Compound, Space group, Theory, Remark, net spin moment [Bohr magnetons per atom]
LiFe2AlRh2O8, No. 96, r2SCAN+U, -, 0.00
BS, No. 10, optB86b-vdW, -, 0.00
Ca4Tm9O8H4F15, P63mc, r2SCAN meta-GGA, 4f moments left out, 0.00
Hf3TiNbN5, No. 8, DFT (PBEsol), -, 0.00
SrYBi3Nb2O11Te, No. 4, r2SCANh, -, 0.00
Hg2ZnIn6P7S2, No. 44, r2SCAN+rVV10, -, 0.00
Ta3Pd2Se, No. 129, r2SCAN meta-GGA, -, 0.00
HfGeBr4Cl2, No. 8, r2SCAN meta-GGA, -, 0.00
Ga3Al, No. 8, r2SCAN meta-GGA, -, 0.00
K2Fe(SeO3)2, No. 166, r2SCAN+U, -, 0.00
BaSr3Sc2Ga2O10, No. 4, r2SCAN meta-GGA, -, 0.00
LiTlPbO4, No. 74, r2SCAN meta-GGA, -, 0.00
Li3Ca2N2, No. 166, r2SCAN meta-GGA, -, 0.00
SnSb4, No. 166, r2SCAN+rVV10, -, 0.00
NiSiO3, C2/c, r2SCAN+U, -, 0.00
pyrochlore Ca2Ta2O7, -, r2SCAN meta-GGA, -, 0.00